First-principles data

Se2Ta5, neutral Se vacancy in a sheet, 28-atom supercell by r2SCAN (remark: doubtful) -> work function φ 3.86 eV
CaPt3Si (space group No. 107), (100) surface plane, 6.0 Å thick film by HSE06 -> work function φ 4.12 eV
AlCaGa2Mg (space group No. 119), (100) surface plane, 10.6 Å thick film by MS0 -> work function φ 3.89 eV
Al6Co5Ru (space group No. 65), (010) surface plane, 18.1 Å thick film by PBEsol -> work function φ 4.92 eV